Calculated properties

With G0W0 from HSE06 (with r2SCAN's spin-orbit coupling added), we obtain for Hg2BeTe3 (space group Cmc21) (start: HSE06) a least direct gap by G0W0 from HSE06 with spin-orbit coupling of 1.26 eV and an excess of the least direct gap over the band gap by G0W0 from HSE06 with spin-orbit coupling of 0.00 eV.